Computed values

1. SrCaMgP2 (space group Cmc21): PET-MAD-S 1.6 (machine-learned potential) formation energy from the elements -1.3 eV atom⁻¹